First-principles data

diffusion of Mg along the Σ9 (221)[1-10] symmetric tilt grain boundary of fcc Rh
functional: r2SCAN
remark: this method missed its lab check
activation energy Q for diffusion parallel to [1-10], incl. any defect formation: 2.05 eV
activation energy Q for diffusion parallel to [11-4], incl. any defect formation: 2.58 eV
activation energy in the easiest direction minus the bulk value: -1.55 eV
Q_gb,min − Q_bulk + E_seg: -1.72 eV